First-principles data

r2SCAN+rVV10 gives hexagonal LiTlIBr (P6_3mc) a Li–Br nearest-neighbor distance of 2.45 Å, a Li–I nearest-neighbor distance of 2.81 Å and a Tl–Br nearest-neighbor distance of 3.14 Å.